| crystal | space group | functional | result |
|---|---|---|---|
| Ba2SnSe3F2 | Pnma, orthorhombic | r2SCAN+rVV10 | a-axis electron effective mass 0.87 mₑ; electron effective mass along [001] 1.0 mₑ; electron effective mass along the b axis 5.7 mₑ |
| RbMn2PuCl8 | R32, rhombohedral | r2SCAN+U+rVV10 | spacing between the uppermost valence band and the next one of like spin 0.23 eV; ΔE to VB top of opposite spin 1.49 eV |
| Li4Ca(BO3)2 | Pnnm | r²SCAN | absolute value of eQV_zz/h at the boron nucleus 2.66 MHz; highest nuclear quadrupole resonance frequency of boron 1.33 MHz |
| FrMnF3 | R-3m, rhombohedral | HSE06 | calculated minimum direct energy gap 4.86 eV; calculated E_g (with SOC) 4.86 eV |
| Sr2Pt2Cd | Immm | r²SCAN | optical reflectivity R at 450 nm 41 %; optical reflectivity R at 550 nm 43 %; optical reflectivity R at 633 nm 42 %; optical reflectivity R at 650 nm 43 % |
| Cs2SbHCl6 | Cm, monoclinic | r2SCAN+rVV10 | electron band mass 0.87 mₑ |
| SrLaPt2 | P21/m | r²SCAN | absolute value of eQV_zz/h at the lanthanum nucleus 5.85 MHz; highest nuclear quadrupole resonance frequency of lanthanum 1.21 MHz |
| CaNi3Zn2 | P6/mmm, hexagonal | r²SCAN | electric field gradient V_zz at Ca 1.08 ×10²¹ V/m²; Ca-site field-gradient asymmetry parameter 0.00; absolute value of eQV_zz/h at the calcium nucleus 1.06 MHz; highest nuclear quadrupole resonance frequency of calcium 0.228 MHz; electric field gradient V_zz at Ni -3.06 ×10²¹ V/m²; Ni-site field-gradient asymmetry parameter 0.16 |
| MnIr5Al4 | P4/mmm | r²SCAN | avg. Bader vol. (Mn) 9.5 Å^3; avg. Bader vol. (Ir) 21.9 Å^3; avg. Bader vol. (Al) 4.1 Å^3 |
| Ti2TaPd | P4/mmm | r²SCAN | avg. Bader charge (Ti) 1.11 e; avg. Bader charge (Ta) -0.81 e; avg. Bader charge (Pd) -1.40 e |
| SrTe2O6 | P312, trigonal | r²SCAN | electron band mass 1.40 mₑ |
| CdBO2(OH) | P21/c, monoclinic | r²SCAN | energy separation between the two highest valence bands 0.06 eV |
| Ta3IrN | Cmcm, orthorhombic | r²SCAN | Re ε_r at 633 nm wavelength 0.96; dielectric loss factor ε″ at 633 nm wavelength 24 |
| MnNiRuSi | F-43m, cubic | r²SCAN | Re ε_r at 633 nm wavelength 9.9; dielectric loss factor ε″ at 633 nm wavelength 21 |
| Li2AcBS4 | I-42m, tetragonal | HSE06 | calculated minimum direct energy gap 2.83 eV; calculated E_g (with SOC) 2.84 eV; calculated E_g^dir (with SOC) 2.84 eV |
| Y4Co3Zn | Pmm2 | r²SCAN | unscreened plasma frequency 2.07 eV; RMS Fermi velocity 2.52 ×10⁵ m/s; bulk resistivity × electron mean free path 32.5 ×10⁻¹⁶ Ω m²; plasma frequency along the direction where it is lowest 0.74 eV; largest intraband plasma frequency 2.72 eV; ρ × λ (best axis) 20.2 ×10⁻¹⁶ Ω m² |
| C10H8Br2CdCl2N2 | P21/c | r2SCAN+rVV10 | electric field gradient V_zz at N -7.09 ×10²¹ V/m²; N-site field-gradient asymmetry parameter 0.22; absolute value of eQV_zz/h at the nitrogen nucleus 3.51 MHz; highest nuclear quadrupole resonance frequency of nitrogen 2.82 MHz; electric field gradient V_zz at Cd -6.73 ×10²¹ V/m²; Cd-site field-gradient asymmetry parameter 0.15 |
| Ca2InSi | P21/m, monoclinic | r²SCAN | ratio of absorption cross-section to particle volume for a small sphere suspended in water at wavelengths of 400 to 700 nm 15 μm²/μm³; ratio of absorption cross-section to particle volume for a small sphere suspended in water at wavelengths of 700 to 1350 nm 5.4 μm²/μm³ |
| Zr5Co2Ga | I4/mcm, tetragonal | r²SCAN | distance between nearest cobalt atoms 2.64 Å; Zr–Co nearest-neighbor distance 2.65 Å; Zr–Ga nearest-neighbor distance 2.89 Å |
| Rh4Ir | I4/m, tetragonal | r²SCAN | density of states at the Fermi level with spin-orbit coupling 1.19 per eV per atom; cohesive energy per atom with spin-orbit coupling (SOC) 5.51 eV atom⁻¹ |
| CaGa3Al | I4mm, tetragonal | r²SCAN | mass per unit volume 4.54 g/cm3 |
| CaAu4Sn | F-43m, cubic | r²SCAN | distance between nearest gold atoms 2.80 Å; Au–Sn nearest-neighbor distance 3.28 Å; Ca–Au nearest-neighbor distance 3.28 Å |
| La4IrAsTe2 | P2/m | r2SCAN+rVV10 | normalized first moment of the occupied As 4s projected density of states about E_F -10.46 eV; As 4p PDOS per atom integrated over occupied states 3.8; normalized first moment of the occupied As 4p projected density of states about E_F -2.46 eV; Te 5s PDOS per atom integrated over occupied states 1.6; normalized first moment of the occupied Te 5s projected density of states about E_F -11.63 eV; Te 5p PDOS per atom integrated over occupied states 4.5 |
| GeSb4Se7 | P-3m1, trigonal | r2SCAN+rVV10 shifted to the HSE06 gap | n(E ⊥ c) at 589 nm 6.12; refractive index n_c at 589 nm 6.40 |